DFT results

According to r²SCAN on HSE06 geometries, the complex formed by Al incorporated on the Hf sublattice and Ta incorporated on the Hf sublattice in baddeleyite-type hafnium dioxide (charge +1, spin 1/2, about C1 symmetry, nucleus: O with 3 Hf at 2.03 to 2.16 Å, 2.76 Å from the atom with the most spin) (remark: a lower, rearranged state exists) has a quadrupole coupling eQVzz/h of ¹⁷O of 1.19 MHz and a net spin on the atom (in its Voronoi cell) of 0.054 electrons.
At the r²SCAN ΔSCF on r²SCAN+rVV10 geometries level, a C atom (in C8H23HfN4; bonded to 3 H and N; C-N 1.45 Å; one of 2 alike) of the adsorbed product of the step O-Hf(NEtMe)3* + Me2NNH2 → O-Hf(NEtMe)2(NHNMe2)* + HNEtMe (earlier: Hf(NEtMe)4 binds at O-H and loses NEtMe as HNEtMe) on α-cristobalite SiO2(101) with 4.9 single silanols per nm² (coverage 0.61 per nm²) (remark: not checked against measurements; the product may have lower forms) shows a core-level C 1s binding-energy shift (relative to C bonded to 3 H and N in gaseous Me2NNH2, a mean over 2 such atoms) of -0.72 eV, an initial-state part of the C 1s shift (relative to C bonded to 3 H and N in gaseous Me2NNH2, a mean over 2 such atoms) of 0.27 eV and a final-state (screening) part of the C 1s shift (relative to C bonded to 3 H and N in gaseous Me2NNH2, a mean over 2 such atoms) of -0.99 eV.
At the rev-vdW-DF2 level, Ni(CH₂CHCH₂)₂* + H* → Ni(CH₂CHCH₂)* + CH₃CHCH₂* on Ni/Si-terminated NiSi(111) with 2.6 H/nm² precoverage (1.16 nm² of surface per periodic cell) (remark: this method missed its lab check on clean surfaces' barriers; the layer rearranges into a higher form than its reference, and a lower one may exist) shows an activation barrier from the separately adsorbed reactants of 0.62 eV and an energy of the transition state less that on the clean surface, both relative to the gas of 0.40 eV.
According to HSE06 ΔSCF on r²SCAN+rVV10 geometries, a surface Ga atom (bonded to 4 O; 1.8 Å below the adsorbate-free surface's top heavy atom) beside reacted Si2Cl6 (split into Cl4Si2 (on O) and 2 × Cl (on Ga)) on bare β-Ga2O3(010) (coverage 0.73 per nm²) (remark: its lab check passed, but had no case like this; the surface is metastable, as it has a lower form; other products may be lower) has a core-level Ga 2p3/2 binding-energy shift (relative to the substrate's own line) of 0.93 eV.
At the detailed balance with unit sticking on RPBE//rev-vdW-DF2 level, AlH₂I adsorbed on Al/Cu-terminated θ-CuAl₂(101) (remark: the same calculation in rev-vdW-DF2 missed its lab check on binding energies) shows a log10 of the desorption rate constant in s⁻¹ (200 °C) of 6.4, a log10 of the desorption rate constant in s⁻¹ (300 °C) of 8.2 and a log10 of the desorption rate constant in s⁻¹ (400 °C) of 9.5.
At the optB88-vdW//rev-vdW-DF2 level, the surface reaction HCOOH* → HCO* + OH* on Mo(321) precovered with 1.2 PhEt/nm² (1.67 nm² cell, PhEt: ethylbenzene) (remark: the same calculation in rev-vdW-DF2 missed its lab check on clean surfaces' barriers; any barrier to entering the layer is left out) shows an energy of the transition state relative to the gas-phase reactant of -1.65 eV.
At the r2SCAN level, an O vacancy in argutite (germanium oxide) (net magnetization 1 μB (q = +1), 0 μB (q = 0)) (remark: one charge is never the lowest (negative U); from an extrapolated curve; such barriers missed their lab check, and real ones can be far lower) shows a classical capture barrier from the configuration-coordinate curves (hole capture at charge 0) of 0.02 eV.
According to HSE06+D3(BJ)//r²SCAN+rVV10, a 1T-HfS₂-monolayer-supported Zn2 cluster (lowest-energy geometry found, no chemical reaction with the support) (remark: the same calculation in r2SCAN+rVV10 missed its lab check) has a binding energy per atom against isolated adatoms (positive if bound) of -0.04 eV, an energy to detach one atom as an isolated adatom of -0.08 eV and a binding energy per atom against free atoms (positive if bound) of 0.33 eV.